Simulation summary

ωB97M-V//ωB97X-D3(BJ) run on AlH2⁻ + I dissociation channel of electron attachment to an isolated AlH2I molecule (remark: not checked against measurements) finished: minimum energy thermochemically required for the reaction at 0 K = 2.50 eV
r2SCAN+rVV10 run on unsaturated As bond with As, Ga and In back-bonds, one each, near the interface of Al2O3 on As-terminated In0.5Ga0.5As(001), 1.4 Å into the In0.5Ga0.5As from interface 2, the lower As-terminated (001) face of In0.5Ga0.5As against Al2O3, total charge 0, reaction: As• + H2 → As-H + H (remark: one path at one site in one model; a route with other bond changes is lower; the released atom ends up bonded, not free; a doubtful saddle; no saddle lies above both ends; not checked against measurements) finished: saddle-point energy relative to the neutral dangling bond and H2 at infinite separation = 0.40 eV